With r2SCAN on r2SCAN+rVV10 geometries, we obtain for reacted SiF4 (split into F3Si (on O) and F (on Si)) on dried amorphous SiO2 substrate with exposed, strained silicon sites and 1.4 × 10¹⁴ free OH groups per cm² (θ = 0.69 nm⁻²) (remark: one small patch, and a learned potential made the glass; the surface is metastable, as it has a lower form; other products may be lower) a shift of the vacuum level by the adsorbate (relative to the adsorbate-free surface) of 0.14 eV.
Calculations on reacted ClF3 (split into Cl (on Si) and 3 × F (on Si)) on Si(100)-(2×1):H with H–Si–Si–H dimers (θ = 0.85 nm⁻²) with r2SCAN on r2SCAN+rVV10 geometries (remark: other products may be lower) yield a shift of the vacuum level by the adsorbate (relative to the adsorbate-free surface) of 0.43 eV.